ZnCN2 (I-42d), under uniaxial strain of -1.5% in the [110] direction
functional: PBEsol
lowest optical phonon at the zone centre (negative if imaginary): 55.51 cm⁻¹
mean electronic relative permittivity: 3.726
long-wavelength refractive index (mean over directions): 1.930

YInF4 (C2/c)
functional: PET-MAD-S 1.6 (machine-learned potential)
lowest optical phonon at the zone centre (negative if imaginary): 34.57 cm⁻¹

full-Heusler Co2MnGa, under uniaxial strain of +3% in the [111] direction
functional: PET-OMat-S (machine-learned potential)
lowest optical phonon at the zone centre (negative if imaginary): 203.0 cm⁻¹

ZnSnF6 (R-3), +1.5% biaxial strain in the (0001) plane
functional: r2SCAN
lowest optical phonon at the zone centre (negative if imaginary): 113.1 cm⁻¹
mean electronic relative permittivity: 2.230
long-wavelength refractive index (mean over directions): 1.493
birefringence (extraordinary less ordinary index): 0.008

LaZrZn2Sb2 (P-3m1)
functional: SevenNet-0 (machine-learned potential)
lowest optical phonon at the zone centre (negative if imaginary): 61.97 cm⁻¹

Ca2SnGeSe4 (P2/m)
functional: MACE-MPA-0 (machine-learned potential)
lowest optical phonon at the zone centre (negative if imaginary): -48.73 cm⁻¹

PtNi5 (P-6m2), -1.5% (0001) biaxial strain
functional: PBEsol
lowest optical phonon at the zone centre (negative if imaginary): 50.36 cm⁻¹

Li2SiS3 (Cmc21), 2 GPa
functional: PBEsol
lowest optical phonon at the zone centre (negative if imaginary): 81.88 cm⁻¹
mean electronic relative permittivity: 4.603
long-wavelength refractive index (mean over directions): 2.146

BaPdTe (P-6m2)
functional: PBEsol
lowest optical phonon at the zone centre (negative if imaginary): 60.27 cm⁻¹

BaMgAsCl (P4/nmm)
functional: HSE06
lowest optical phonon at the zone centre (negative if imaginary): 48.64 cm⁻¹

Mg2CdZnSe4 (Cm), -1.6% (001) biaxial strain
functional: r2SCAN
lowest optical phonon at the zone centre (negative if imaginary): 42.81 cm⁻¹
mean electronic relative permittivity: 5.194
long-wavelength refractive index (mean over directions): 2.279

Cd4Zn3S6Se (R3m), +0.5% (0001) biaxial strain
functional: SevenNet-l3i5 (machine-learned potential)
lowest optical phonon at the zone centre (negative if imaginary): 22.86 cm⁻¹